An N atom (bonded to 2 H and N, and to Si of the surface) of intact adsorbed N2H4 on (2×1)-reconstructed Si(100) surface with each dimer atom capped by one F (adsorbed at an areal density of 0.85/nm²) was studied in r2SCAN ΔSCF on r2SCAN+rVV10 geometries (remark: not checked against measurements), where its N 1s XPS chemical shift referenced to the N atom bonded to N and 2 H in the free N₂H₄ molecule equals 1.27 eV, its initial-state contribution to the N 1s core-level shift relative to N bonded to 2 H and N in gas-phase N₂H₄ equals 4.02 eV and its final-state contribution to the N 1s core-level shift relative to N bonded to 2 H and N in gas-phase N₂H₄ equals -2.75 eV.